Simulation summary

Task: estimate the rev-vdW-DF2 result for a sheet of Sb3GaSe4Te2 [Cm] (1 layer) (remark: doubtful: the gap is so narrow that the bands may be crossed or inverted).
Answer: calculated energy gap 0.13 eV

As measured, MoSi2 (I4/mmm) has a work function of 4.5 eV.
Q: What does DFT (PBEsol) give for the (0001) surface plane of beta-MoSi$_2$ [P6$_2$22] (film thickness 6.6 Å)?
A: The work function Φ is 4.24 eV.